Calculated properties

Task: estimate the r²SCAN+rVV10 result for YCu$_2$Ge$_2$ (I4/mmm, No. 139).
Answer: avg. imaginary dielectric constant from band-to-band transitions (800–2500 nm) 26.8, mean absorption cross section per unit volume of a small sphere in water at wavelengths from 700 to 1350 nm 5.6 μm² per μm³ and mean absorption cross section per unit volume of a small sphere in water at wavelengths from 400 to 700 nm 16.3 μm² per μm³

Task: estimate the DFT (r2SCAN) result for NbCuGe (P4/nmm, No. 129).
Answer: avg. imaginary dielectric constant from band-to-band transitions (800–2500 nm) 40.5, mean absorption cross section per unit volume of a small sphere in water at wavelengths from 700 to 1350 nm 4.55 μm² per μm³ and mean absorption cross section per unit volume of a small sphere in water at wavelengths from 400 to 700 nm 12.3 μm² per μm³

Task: estimate the DFT (r2SCAN) result for PrIr3Al2 (P6/mmm).
Answer: avg. imaginary dielectric constant from band-to-band transitions (800–2500 nm) 39.7, mean absorption cross section per unit volume of a small sphere in water at wavelengths from 700 to 1350 nm 4.6 μm² per μm³ and mean absorption cross section per unit volume of a small sphere in water at wavelengths from 400 to 700 nm 18.0 μm² per μm³

Q: What does DFT (r2SCAN) give for AlB2-type YSi$_2$?
A: The avg. imaginary dielectric constant from band-to-band transitions (800–2500 nm) is 33.0, the mean absorption cross section per unit volume of a small sphere in water at wavelengths from 700 to 1350 nm is 3.8 μm² per μm³ and the mean absorption cross section per unit volume of a small sphere in water at wavelengths from 400 to 700 nm is 13.4 μm² per μm³.

Task: estimate the DFT (r2SCAN) result for Ni$_5$Zn$_2$Si (I4/mmm, No. 139).
Answer: avg. imaginary dielectric constant from band-to-band transitions (800–2500 nm) 38.3, mean absorption cross section per unit volume of a small sphere in water at wavelengths from 700 to 1350 nm 4.1 μm² per μm³ and mean absorption cross section per unit volume of a small sphere in water at wavelengths from 400 to 700 nm 21.3 μm² per μm³

Task: estimate the DFT (r2SCAN) result for PrNi$_2$As$_2$ (P4/nmm, No. 129).
Answer: avg. imaginary dielectric constant from band-to-band transitions (800–2500 nm) 33.9, mean absorption cross section per unit volume of a small sphere in water at wavelengths from 700 to 1350 nm 7.0 μm² per μm³ and mean absorption cross section per unit volume of a small sphere in water at wavelengths from 400 to 700 nm 16.6 μm² per μm³

Q: What does DFT (r2SCAN) give for Sr$_2$Rh$_{12}$Si$_7$ (P$\bar{6}$, No. 174)?
A: The avg. imaginary dielectric constant from band-to-band transitions (800–2500 nm) is 42.8, the mean absorption cross section per unit volume of a small sphere in water at wavelengths from 700 to 1350 nm is 4.7 μm² per μm³ and the mean absorption cross section per unit volume of a small sphere in water at wavelengths from 400 to 700 nm is 16.1 μm² per μm³.

Q: What does DFT (r2SCAN) give for Ti$_4$Zn$_2$O (Fd$\bar{3}$m, No. 227)?
A: The avg. imaginary dielectric constant from band-to-band transitions (800–2500 nm) is 35.0, the mean absorption cross section per unit volume of a small sphere in water at wavelengths from 700 to 1350 nm is 4.7 μm² per μm³ and the mean absorption cross section per unit volume of a small sphere in water at wavelengths from 400 to 700 nm is 13.2 μm² per μm³.

Q: What does DFT (r2SCAN) give for K$_2$Ag$_5$In$_4$ (Fmmm, No. 69)?
A: The avg. imaginary dielectric constant from band-to-band transitions (800–2500 nm) is 30.4, the mean absorption cross section per unit volume of a small sphere in water at wavelengths from 700 to 1350 nm is 5.0 μm² per μm³ and the mean absorption cross section per unit volume of a small sphere in water at wavelengths from 400 to 700 nm is 20.6 μm² per μm³.

Q: What does r²SCAN+rVV10 give for Au$_4$InSb$_3$ (P$\bar{6}$m2, No. 187)?
A: The avg. imaginary dielectric constant from band-to-band transitions (800–2500 nm) is 59.4, the mean absorption cross section per unit volume of a small sphere in water at wavelengths from 700 to 1350 nm is 2.87 μm² per μm³ and the mean absorption cross section per unit volume of a small sphere in water at wavelengths from 400 to 700 nm is 14.8 μm² per μm³.

Q: What does DFT (r2SCAN) give for Y$_3$Ir$_2$In$_3$ (P$\bar{6}$2m, No. 189)?
A: The avg. imaginary dielectric constant from band-to-band transitions (800–2500 nm) is 53.4, the mean absorption cross section per unit volume of a small sphere in water at wavelengths from 700 to 1350 nm is 4.8 μm² per μm³ and the mean absorption cross section per unit volume of a small sphere in water at wavelengths from 400 to 700 nm is 19.8 μm² per μm³.

Q: What does DFT (r2SCAN) give for Hf$_5$Sn$_2$ (Cmcm, No. 63)?
A: The avg. imaginary dielectric constant from band-to-band transitions (800–2500 nm) is 32.8, the mean absorption cross section per unit volume of a small sphere in water at wavelengths from 700 to 1350 nm is 5.6 μm² per μm³ and the mean absorption cross section per unit volume of a small sphere in water at wavelengths from 400 to 700 nm is 15.8 μm² per μm³.

Q: What does r²SCAN+rVV10 give for Pb$_3$Sb$_8$ (R$\bar{3}$m, No. 166)?
A: The avg. imaginary dielectric constant from band-to-band transitions (800–2500 nm) is 77.8, the mean absorption cross section per unit volume of a small sphere in water at wavelengths from 700 to 1350 nm is 1.9 μm² per μm³ and the mean absorption cross section per unit volume of a small sphere in water at wavelengths from 400 to 700 nm is 7.0 μm² per μm³.

Task: estimate the DFT (r2SCAN) result for CaGe (Cmcm).
Answer: avg. imaginary dielectric constant from band-to-band transitions (800–2500 nm) 6.0, mean absorption cross section per unit volume of a small sphere in water at wavelengths from 700 to 1350 nm 6.4 μm² per μm³ and mean absorption cross section per unit volume of a small sphere in water at wavelengths from 400 to 700 nm 9.0 μm² per μm³

Q: What does DFT (r2SCAN) give for TaNb$_3$Ga$_2$C$_2$ (P3m1, No. 156)?
A: The avg. imaginary dielectric constant from band-to-band transitions (800–2500 nm) is 24.2, the mean absorption cross section per unit volume of a small sphere in water at wavelengths from 700 to 1350 nm is 5.9 μm² per μm³ and the mean absorption cross section per unit volume of a small sphere in water at wavelengths from 400 to 700 nm is 10.7 μm² per μm³.

Q: What does r²SCAN+rVV10 give for La3Au2N (Cmcm)?
A: The avg. imaginary dielectric constant from band-to-band transitions (800–2500 nm) is 32.4, the mean absorption cross section per unit volume of a small sphere in water at wavelengths from 700 to 1350 nm is 7.1 μm² per μm³ and the mean absorption cross section per unit volume of a small sphere in water at wavelengths from 400 to 700 nm is 27.9 μm² per μm³.

Q: What does DFT (r2SCAN) give for fcc Ni?
A: The avg. imaginary dielectric constant from band-to-band transitions (800–2500 nm) is 28.7, the mean absorption cross section per unit volume of a small sphere in water at wavelengths from 700 to 1350 nm is 3.5 μm² per μm³ and the mean absorption cross section per unit volume of a small sphere in water at wavelengths from 400 to 700 nm is 12.8 μm² per μm³.

Q: What does DFT (r2SCAN) give for Mg$_5$Ag$_2$ (Ibam, No. 72)?
A: The avg. imaginary dielectric constant from band-to-band transitions (800–2500 nm) is 35.2, the mean absorption cross section per unit volume of a small sphere in water at wavelengths from 700 to 1350 nm is 2.3 μm² per μm³ and the mean absorption cross section per unit volume of a small sphere in water at wavelengths from 400 to 700 nm is 10.2 μm² per μm³.

Task: estimate the DFT (r2SCAN) result for Sc$_2$SbTe (P6$_3$/mmc, No. 194).
Answer: avg. imaginary dielectric constant from band-to-band transitions (800–2500 nm) 12.7, mean absorption cross section per unit volume of a small sphere in water at wavelengths from 700 to 1350 nm 8.8 μm² per μm³ and mean absorption cross section per unit volume of a small sphere in water at wavelengths from 400 to 700 nm 13.2 μm² per μm³

Q: What does DFT (r2SCAN) give for ZrTaN (P4/nmm)?
A: The avg. imaginary dielectric constant from band-to-band transitions (800–2500 nm) is 27.4, the mean absorption cross section per unit volume of a small sphere in water at wavelengths from 700 to 1350 nm is 5.8 μm² per μm³ and the mean absorption cross section per unit volume of a small sphere in water at wavelengths from 400 to 700 nm is 21.4 μm² per μm³.

Task: estimate the DFT (r2SCAN) result for Mn$_3$Co$_4$Si (I4/mmm, No. 139).
Answer: avg. imaginary dielectric constant from band-to-band transitions (800–2500 nm) 31.3, mean absorption cross section per unit volume of a small sphere in water at wavelengths from 700 to 1350 nm 7.72 μm² per μm³ and mean absorption cross section per unit volume of a small sphere in water at wavelengths from 400 to 700 nm 7.5 μm² per μm³

Task: estimate the DFT (r2SCAN) result for YCu$_2$Si$_2$ (I4/mmm, No. 139).
Answer: avg. imaginary dielectric constant from band-to-band transitions (800–2500 nm) 19.6, mean absorption cross section per unit volume of a small sphere in water at wavelengths from 700 to 1350 nm 6.3 μm² per μm³ and mean absorption cross section per unit volume of a small sphere in water at wavelengths from 400 to 700 nm 14.9 μm² per μm³

Q: What does r²SCAN+rVV10 give for Ti2NbBi (P4/mmm)?
A: The avg. imaginary dielectric constant from band-to-band transitions (800–2500 nm) is 34.4, the mean absorption cross section per unit volume of a small sphere in water at wavelengths from 700 to 1350 nm is 4.0 μm² per μm³ and the mean absorption cross section per unit volume of a small sphere in water at wavelengths from 400 to 700 nm is 11.3 μm² per μm³.

Q: What does r²SCAN+rVV10 give for Sc$_3$Co$_2$Ge$_3$ (Cmcm, No. 63)?
A: The avg. imaginary dielectric constant from band-to-band transitions (800–2500 nm) is 28.9, the mean absorption cross section per unit volume of a small sphere in water at wavelengths from 700 to 1350 nm is 4.7 μm² per μm³ and the mean absorption cross section per unit volume of a small sphere in water at wavelengths from 400 to 700 nm is 14.4 μm² per μm³.

Task: estimate the DFT (r2SCAN) result for ZrTaC$_2$ (R$\bar{3}$m, No. 166).
Answer: avg. imaginary dielectric constant from band-to-band transitions (800–2500 nm) 14.2, mean absorption cross section per unit volume of a small sphere in water at wavelengths from 700 to 1350 nm 12.4 μm² per μm³ and mean absorption cross section per unit volume of a small sphere in water at wavelengths from 400 to 700 nm 14.6 μm² per μm³

Q: What does DFT (r2SCAN) give for Sr3Pd2Au3 (Cmcm)?
A: The avg. imaginary dielectric constant from band-to-band transitions (800–2500 nm) is 25.6, the mean absorption cross section per unit volume of a small sphere in water at wavelengths from 700 to 1350 nm is 9.6 μm² per μm³ and the mean absorption cross section per unit volume of a small sphere in water at wavelengths from 400 to 700 nm is 25.3 μm² per μm³.

Q: What does DFT (r2SCAN) give for Sc$_8$InS$_4$ (I4/m, No. 87)?
A: The avg. imaginary dielectric constant from band-to-band transitions (800–2500 nm) is 34.9, the mean absorption cross section per unit volume of a small sphere in water at wavelengths from 700 to 1350 nm is 8.0 μm² per μm³ and the mean absorption cross section per unit volume of a small sphere in water at wavelengths from 400 to 700 nm is 21.3 μm² per μm³.

Q: What does DFT (r2SCAN) give for La$_4$Ni$_3$O$_{10}$ (I4/mmm, No. 139)?
A: The avg. imaginary dielectric constant from band-to-band transitions (800–2500 nm) is 4.4, the mean absorption cross section per unit volume of a small sphere in water at wavelengths from 700 to 1350 nm is 12.8 μm² per μm³ and the mean absorption cross section per unit volume of a small sphere in water at wavelengths from 400 to 700 nm is 11.1 μm² per μm³.

Q: What does DFT (r2SCAN) give for NdScGe (I4/mmm, No. 139)?
A: The avg. imaginary dielectric constant from band-to-band transitions (800–2500 nm) is 16.1, the mean absorption cross section per unit volume of a small sphere in water at wavelengths from 700 to 1350 nm is 4.4 μm² per μm³ and the mean absorption cross section per unit volume of a small sphere in water at wavelengths from 400 to 700 nm is 16.0 μm² per μm³.

Q: What does DFT (r2SCAN) give for half-Heusler VCoSb?
A: The avg. imaginary dielectric constant from band-to-band transitions (800–2500 nm) is 13.4, the mean absorption cross section per unit volume of a small sphere in water at wavelengths from 700 to 1350 nm is 3.3 μm² per μm³ and the mean absorption cross section per unit volume of a small sphere in water at wavelengths from 400 to 700 nm is 9.1 μm² per μm³.

Task: estimate the DFT (r2SCAN) result for CaMgAl (Imma, No. 74).
Answer: avg. imaginary dielectric constant from band-to-band transitions (800–2500 nm) 34.3, mean absorption cross section per unit volume of a small sphere in water at wavelengths from 700 to 1350 nm 4.5 μm² per μm³ and mean absorption cross section per unit volume of a small sphere in water at wavelengths from 400 to 700 nm 22.5 μm² per μm³

Task: estimate the DFT (r2SCAN) result for TmTaB$_4$ (P6/mmm, No. 191).
Answer: avg. imaginary dielectric constant from band-to-band transitions (800–2500 nm) 25.1, mean absorption cross section per unit volume of a small sphere in water at wavelengths from 700 to 1350 nm 4.9 μm² per μm³ and mean absorption cross section per unit volume of a small sphere in water at wavelengths from 400 to 700 nm 13.7 μm² per μm³